DFT results

* Ta$_3$CSe$_3$, neutral antisite Se on the C sublattice in a sheet, relative to the pure elements, supercell of 28 atoms: BEEF-vdW (remark: doubtful: it includes the strain energy of another functional's geometry) formation energy 2.96 eV
* Nb4C5 (I4/m): LDA (remark: doubtful: it includes the strain energy of another functional's geometry) enthalpy of formation -0.04 eV per atom